Simulation summary

When orthorhombic CsPbCl3 in Pnma (ion: Cl, by: vacancy) is calculated with the learned potential PET-MAD (on structures that it relaxed and DFT didn't), the activation energy for Cl vacancy hopping (machine-learned force field) is 0.26 eV and the ML-potential V_Cl diffusion barrier E$_{mig}$ for transport in all three directions is 0.29 eV.